First-principles data

Crystal  System  Method  Remark  Result
amorphous In-Ga-Zn oxide (In:Ga:Zn = 1:3:2)  O atom (bonded to 2 Ga and 1 Zn; to 1 Ga and 2 Zn without the defect; 2.02 Å from the defect) at an O vacancy (charge 0; the missing O was bonded to 3 Ga; nearest metals Ga at 1.4 Å, Ga at 1.7 Å, Ga at 1.9 Å, Zn at 3.5 Å and Zn at 3.5 Å)  DFT (r2SCAN)  such values missed their lab check; a learned potential made the glass  quadrupole coupling C_Q of ¹⁷O 6.04 MHz; field-gradient asymmetry η 0.09
Si(100) 2×1 with both atoms of every dimer bearing one F  etch step F2(g) → F (on a further Si and a further Si) + F (on a further Si), with the surface's Si-Si parted (the first reaction of F2 near the Si-Si back bond of (*Si)SiF3; once the site has reacted with 2 F2; Ge in place of one of the site's Si neighbours), lateral cell area of 1.18 nm²  transition-state theory on RPBE//r²SCAN+rVV10  r2SCAN+rVV10 missed its lab check on barriers; another bond may react more easily; the saddle may be that of another motion  log10 of the rate of crossing the barrier in s⁻¹ (from the gas at 1 Torr, per free site, 25 °C) -2.7; log10 of the rate of crossing the barrier in s⁻¹ (from the gas at 1 Torr, per free site, 250 °C) -0.2; log10 of the rate of crossing the barrier in s⁻¹ (from the gas at 1 Torr, per free site, 600 °C) 1.3